[PBEsol + Landauer transport] interstitial B at the Σ11 (113)[1-10] symmetric tilt grain boundary in fluorite CoSi2, 1.07 solute atoms per nm² (remark: the same calculation in r2SCAN missed its lab check on pure metals' clean boundaries; the solute hardly binds there; the solute's site lies off the boundary plane; may not be converged): RA_doped − RA_clean = 0.41 fΩ m²
[LAK + Landauer transport] W-decorated Σ3(112)/[1-10] STGB in fcc-Cu, substituting for Cu, 3.19 solute atoms per nm² (remark: the same calculation in r2SCAN missed its lab check on pure metals' clean boundaries; may not be converged): RA_doped − RA_clean = 1.02 fΩ m², specific resistance = 1.13 fΩ m², mean electron reflection probability = 56.1 %, specific Landauer conductance (per unit area) = 0.4946 ×10¹⁵ S/m²
[PBEsol + Landauer transport] Ti at the symmetric Σ9 (221)[1-10] tilt GB in Ir (fcc), substituting for Ir, 4.51 solute atoms per nm² (remark: the same calculation in r2SCAN missed its lab check on pure metals' clean boundaries; may not be converged): RA_doped − RA_clean = 0.272 fΩ m², specific resistance = 0.883 fΩ m², mean electron reflection probability = 63.5 %, specific Landauer conductance (per unit area) = 0.7198 ×10¹⁵ S/m²
[PBEsol + Landauer transport] Σ = 13 (510)[001] symmetrical tilt grain boundary decorated with titanium in face-centred cubic Al, substituting for Al, 0.82 solute atoms per nm² (remark: the same calculation in r2SCAN missed its lab check on pure metals' clean boundaries; may not be converged): RA_doped − RA_clean = 0.082 fΩ m², specific resistance = 0.349 fΩ m², mean electron reflection probability = 34.9 %, specific Landauer conductance (per unit area) = 0.9977 ×10¹⁵ S/m²
[PBEsol + Landauer transport] Ta at the symmetric Σ5 (310)[001] tilt GB in W (bcc), substituting for W, 3.15 solute atoms per nm² (remark: the same calculation in r2SCAN missed its lab check on pure metals' clean boundaries; may not be converged): RA_doped − RA_clean = 0.090 fΩ m², specific resistance = 1.12 fΩ m², mean electron reflection probability = 51.6 %, specific Landauer conductance (per unit area) = 0.4607 ×10¹⁵ S/m²
[LAK + Landauer transport] Ni-doped (11-23)[1-100] symmetric tilt grain boundary in hcp Ru, substituting for Ru, 3.63 solute atoms per nm² (remark: the same calculation in r2SCAN missed its lab check on pure metals' clean boundaries; the solute changed the boundary's structure; may not be converged): RA_doped − RA_clean = -0.034 fΩ m², specific resistance = 0.623 fΩ m², mean electron reflection probability = 52.1 %, specific Landauer conductance (per unit area) = 0.8366 ×10¹⁵ S/m²
[r²SCAN + Landauer transport] Co in place of Si at the (131) twin boundary in C54-phase TiSi2, 2.74 solute atoms per nm², with a the shortest axis and c the longest (remark: this method missed its lab check on pure metals' clean boundaries; may not be converged): RA_doped − RA_clean = 0.1 fΩ m², specific resistance = 2.04 fΩ m², mean electron reflection probability = 56.0 %, specific Landauer conductance (per unit area) = 0.2747 ×10¹⁵ S/m²
[r²SCAN + Landauer transport] Ni-decorated Σ3(112)/[1-10] STGB in fcc-Rh, substituting for Rh, 1.41 solute atoms per nm² (remark: this method missed its lab check on pure metals' clean boundaries; what a magnetic solute adds depends strongly on the functional; the functionals differ on the solute's moment; may not be converged): RA_doped − RA_clean = 0.019 fΩ m², specific resistance = 0.386 fΩ m², mean electron reflection probability = 47.2 %, specific Landauer conductance (per unit area) = 1.221 ×10¹⁵ S/m²